crystal	case	functional	remark	C_Q(¹⁷O) [MHz]	EFG asymmetry parameter η
a-InGaZnO4 obtained at a quenching rate of 270 K ps⁻¹	O atom (bonded to 1 In, 2 Ga and 1 Zn; 3.81 Å from the defect) at an O vacancy (charge +2; the missing O was bonded to 1 In and 2 Ga; nearest metals Ga at 2.1 Å, In at 2.2 Å, Ga at 2.4 Å, Zn at 3.0 Å and Ga at 3.0 Å)	r2SCAN	such values missed their lab check; a learned potential made the glass; includes a lasting rearrangement of the glass	-1.93	0.41